Simulation summary

monoclinic Rb2RuCl4F2 in No. 12 / r2SCAN+rVV10 / avg. Bader vol. (Rb) 26.0 Å³ / avg. Bader vol. (Ru) 11.7 Å³ / avg. Bader vol. (Cl) 30.0 Å³ / avg. Bader vol. (F) 16.6 Å³
hexagonal strontium rhodium antimonide Sr2Rh3Sb in No. 194, 121Sb Mössbauer spectrum / DFT-r2SCAN / antimony isomer shift referenced to InSb 1.74 mm/s / eQV_zz(Sb) -0.11 mm/s
SrCuGe in I41md / DFT-r2SCAN / ε2^inter(3 eV) 3.9 / ε2^inter(5 eV) 6.8
triclinic CsVPS5 in No. 2 / DFT-HSE06 / calculated minimum direct band gap 1.59 eV
orthorhombic scandium ruthenium boride ScRuB2 in No. 62 / DFT-r2SCAN / ε2^inter(3 eV) 15 / ε2^inter(5 eV) 10
C6H11ClNO2Rh in P-1 / r2SCAN+rVV10 / first-neighbor distance r(N–H) 1.02 Å / first-neighbor distance r(H–C) 1.09 Å / first-neighbor distance r(C–O) 1.15 Å / first-neighbor distance r(Rh–C) 1.83 Å / first-neighbor distance r(Rh–Cl) 2.35 Å
tetragonal HfNiRh2 intermetallic in No. 123 / DFT-r2SCAN / average interband ε₂ between 800 and 2500 nm 32
monoclinic WPd2Pt2 intermetallic in No. 12 / DFT-r2SCAN / formation energy from the elements -0.21 eV/atom